First-principles data

Crystal  Space group  Case  Method  Remark  Result
LaPd₂Ga  R-3m, rhombohedral  (11-20) facet, 4.4 Å film  HSE06  -  density of states N(E) averaged over approximately EF ± 0.2 eV 0.308 states/eV per atom
BaSrPt₂Ga₂  P-3m1, trigonal  (11-20) facet, 8.7 Å film  r²SCAN  -  density of states N(E) averaged over approximately EF ± 0.2 eV 0.607 states/eV per atom
Y₂IrIn  P4/mmm, tetragonal  (110) facet, 9.7 Å film  r²SCAN+SOC  -  density of states N(E) averaged over approximately EF ± 0.2 eV 0.640 states/eV per atom
Y₅InTe₄  -  thin film exposing the (001) face, about 9 Å thick (on the ordered crystal's own axes), with Al for the outermost In  PBEsol  -  density of states N(E) averaged over approximately EF ± 0.2 eV 0.429 states/eV per atom
TiWP₂  P-3m1, trigonal  (11-20) facet, 11.2 Å film  r²SCAN  -  density of states N(E) averaged over approximately EF ± 0.2 eV 0.642 states/eV per atom
Rh₅Pt₃  P4/mmm, tetragonal  (110) facet, 5.7 Å film  optB88-vdW  doubtful  density of states N(E) averaged over approximately EF ± 0.2 eV 1.632 states/eV per atom
Ba₂CoN₂  C2/m, monoclinic  -  vdW-DF-cx  -  density of states N(E) averaged over approximately EF ± 0.2 eV 0.520 states/eV per atom; spin polarisation near the Fermi level -44.08 %; largest local spin magnetic moment μ_spin 0.725 μB
YZrAs  I4/mmm, tetragonal  (100) facet, 6.1 Å film  PBEsol  -  density of states N(E) averaged over approximately EF ± 0.2 eV 1.246 states/eV per atom
MgIr₈  I4/mmm, tetragonal  -  MVS  -  density of states N(E) averaged over approximately EF ± 0.2 eV 0.807 states/eV per atom
SrMg₂AuGa  I4mm, tetragonal  (100) facet, 8.9 Å film  TM  -  density of states N(E) averaged over approximately EF ± 0.2 eV 0.713 states/eV per atom
Ni₆In₂C  Fm-3m, cubic  (111) facet, 17.3 Å film  mBEEF  -  density of states N(E) averaged over approximately EF ± 0.2 eV 0.588 states/eV per atom
MgHfCuZn  F-43m, cubic  (110) facet, 9.0 Å film  PBEsol  -  density of states N(E) averaged over approximately EF ± 0.2 eV 0.528 states/eV per atom